First-principles data

crystal	space group	system	method	remark	electron affinity [eV]
Ga4InNAs4(010) surface	Cm, monoclinic	slab thickness = 3.9 Å	optB88-vdW	-	3.63
Sn4Ge4Se5Te3	Pm, monoclinic	free-standing 2D crystal, 1-layer-thick film	MS1	doubtful	3.56
RbKCd2As2	P-3m1	(11-20) surface, 4.5 Å film	r2SCAN	-	1.30
InB2P2As(11-20) surface	P3m1, trigonal	slab thickness = 7.0 Å	r²SCAN+SOC	-	4.46
In4HgP4S(11-20) surface	R3m, rhombohedral	slab thickness = 8.3 Å	HLE17	-	4.94
SiGe2N4(010) surface	P2_1/m, monoclinic	slab thickness = 6.0 Å	r2SCAN	-	4.64
Sr2SeBr2	-	Te substituting for Br in a sheet, 1 in 14	r2SCAN	-	5.72
BeZnTe2 (beryllium zinc telluride)	Pmc2_1, orthorhombic	(010) facet, slab thickness = 14.3 Å	HSE03	-	3.02
Rb2OsO4 (rubidium osmium oxide)	I-42m, tetragonal	(101) facet, slab thickness = 15.2 Å	PBEsol	-	2.86
ordered Mg0.25Zn0.75Te	-	(11-20) slab, ca. 11 Å thick, outermost tellurium exchanged for selenium	optPBE-vdW	-	3.57
CsZnInCl6 (cesium zinc indium chloride)	P312, trigonal	(11-20) facet, slab thickness = 9.7 Å	PBEsol	-	3.96
AgHg2AlS4	I-42m	(100) surface, 8.6 Å film	r2SCAN	-	4.70
AcHO2(100) surface	P2_1, monoclinic	slab thickness = 4.2 Å	rMGGAC	-	0.94
Ag2H2F5(100) surface	Immm, orthorhombic	slab thickness = 7.1 Å	r2SCAN	-	6.73
rubidium bisulfide(11-20) surface	R3m, rhombohedral	slab thickness = 10.3 Å	MVS	-	0.89
Ba4SbTe2Cl	I4/mmm	(100) surface, 13.7 Å film	LDA	-	2.87
In2SnO5	Cmcm	(001) surface, 10.5 Å film	HSE06	-	4.57
ordered PtS0.5Se1.5	-	free-standing 2D crystal	HSE06	doubtful	4.39
β-zinc molybdenum oxide(001) surface	-	slab thickness = 9.7 Å	HSE06	-	4.24
VMoO5	Cm	(010) surface, 7.4 Å film	PBEsol	-	5.07
barium zirconium oxide(11-20) surface	R-3c, rhombohedral	slab thickness = 11.8 Å	PBEsol	-	2.47
spodumene (AlLiSi2O6)	-	(001) facet, slab thickness = 9.8 Å	PBEsol	-	3.16
Hf2SnS6	-	sheet	r²SCAN+D3(BJ)-ATM	-	5.76
Lu2CCl2	R-3m	sheet, 1 layer	TM	-	4.75